Simulation summary

When orthorhombic Ti3Sn7O20 (Cmmm, orthorhombic) is calculated with DFT (r2SCAN), the total magnetic moment per atom is 0.00 μ_B/atom.

We ran DFT (r2SCAN) on cubic YMgCu4 (F-43m, cubic) and found that its total magnetic moment per atom is 0.00 μ_B/atom.

When hexagonal hafnium mononitride (HfN) (P63/mmc, hexagonal) is calculated with DFT (r2SCAN), the total magnetic moment per atom is 0.00 μ_B/atom.

When trigonal Mn3Nb6O11 (P-3m1, trigonal) is calculated with r2SCAN+U (remark: the magnetic order is undecided), the total magnetic moment per atom is 0.00 μ_B/atom.